DFT results

We ran PBE+U on MgGd4Rh in F-43m and found that its net magnetization is 5.03 μB/atom.

We ran DFT (r2SCAN) on ordered In1.5Al0.5O3 in #146 (+1.5% (11-20) biaxial strain, out-of-plane dimension fixed) (remark: doubtful) and found that its harmonic mean of the directional hole effective masses is 2.550 m₀.

We ran DFT (PBE) on Sr2HfNbO6 in #123 and found that its ρ_calc is 6.517 g cm⁻³, its average distance from each atom to its closest neighbor is 2.211 Å, its length of lattice vector a is 4.102 Å, its cell parameter along the c axis is 8.219 Å and its average distance from the Hf site to its 6 nearest neighbors is 2.061 Å.

We ran DFT (LDA) on BAlPSb in #156 (remark: without LO-TO splitting) and found that its ω_max(Γ) is 670 cm⁻¹.

We ran DFT (PBEsol) on ordered Ta0.25Nb0.75P in #166 and found that its bulk modulus B is 187 GPa.

We ran PET-OMAD-S (machine-learned potential) on ordered TiGa0.25Al0.75 in #65 and found that its E_form is -0.44 eV atom⁻¹.

We ran LAK on ordered Ta0.4Nb0.6As in #166 and found that its average DOS within approximately ±0.2 eV of the Fermi level is 0.732 states/eV per atom.

When rock-salt CeTe is calculated with PW91, the calculated energy gap is 0.00 eV.

We ran MACE-MPA-0 (machine-learned potential) on FeCoPt2 in #123 and found that its E_form is -0.16 eV atom⁻¹.

When a sheet of ZrSSe is calculated with DFT (PBE), the electron affinity χ is 5.36 eV.

We ran rSCAN on IrNiSi2 in Pmm2 and found that its V/N is 12.5 Å3/atom.

When NaInTe2 in I4/mcm (at 1 GPa) is calculated with PBEsol+D3(BJ), the harmonic mean of the directional hole effective masses is 0.462 m₀.